hexagonal La2O3 in P-3m1, Ge on La's site, net spin 1 μB at charge 0 and 0 μB at charge -1, in a metastable form at charge -1 | HISS (remark: one charge is never the lowest (negative U); one vibration describes it poorly; the host also self-traps holes; such values missed their lab check) | emission width at 0 K (hole capture at charge -1): 0.46 eV
gaseous SiF3(OtBu), name: (tert-butoxy)trifluorosilane | binary-encounter-Bethe (BEB) theory on G0W0 levels//ωB97X-D3(BJ) (remark: not checked against measurements) | total electron-impact ionization cross section at 100 eV: 17.6 Å² | total electron-impact ionization cross section at 200 eV: 14.9 Å² | total electron-impact ionization cross section at 500 eV: 9.25 Å² | total electron-impact ionization cross section at 1000 eV: 5.74 Å²
4H-silicon carbide in P6_3mc, complex formed by beryllium substituting for silicon and beryllium substituting for silicon, in its lowest form at each charge | DFT-r2SCAN (remark: not checked against measurements) | lowest principal value of the elastic dipole (positive if it expands the crystal) (charge -1, Fermi level at the valence band top): -8.1 eV | middle principal value of the elastic dipole (positive if it expands the crystal) (charge -1, Fermi level at the valence band top): -3.9 eV | highest principal value of the elastic dipole (positive if it expands the crystal) (charge -1, Fermi level at the valence band top): 6.7 eV
monoclinic hafnia in P2_1/c, complex formed by scandium substituting for hafnium and magnesium substituting for hafnium, charge 0, spin 1/2, about C1 symmetry | PBEsol on HSE06 geometries | net spin on all the Hf atoms: -0.01 electrons | net spin on all the Mg atoms: 0.00 electrons | net spin on all the O atoms: 1.01 electrons | net spin on all the Sc atoms: 0.00 electrons